Calculated properties

[r²SCAN+rVV10] wurtzite GaN alloyed with Mg and Sn at 16.7% and 16.7% of the cation sites, respectively, zero pressure, single Ga32Mg8Sn8N48 SQS realization, lowest switching path found with all atoms free to move independently, 48 f.u.: VTS per cation = 24.73 Å3, c/a ratio at the transition state = 1.627, theoretical electronic band gap (at the transition state) = 1.07 eV